SiO<sub>2</sub>(101) surface (α-cristobalite) bearing 4.9 OH/nm² as single silanols, reaction O-SbCl2* + Te(SiMe3)2 → O-SbCl(Te(SiMe3))* + SiMe3Cl (ligand swap with a co-reactant; following O-H* + SbCl3 → O-SbCl2* + HCl; the grafted Sb is bonded to one O of the surface), periodic surface cell, 1.63 nm² / transition-state theory on ωB97M-V//r²SCAN+rVV10 (remark: not checked against measurements) / log10 of the rate constant in s⁻¹ from the adsorbed state at 100 °C -2.1 / log10 of the rate constant in s⁻¹ from the adsorbed state at 200 °C 0.8 / log10 of the rate constant in s⁻¹ from the adsorbed state at 300 °C 2.6 / log10 of the rate constant in s⁻¹ from the adsorbed state at 400 °C 4.0